{"formula": "TiPtZn2", "sg": "No. 11", "xc": "r2SCAN", "Vzz(Pt) [×10²¹ V/m²]": -21.3, "η of the EFG at Pt": 0.34}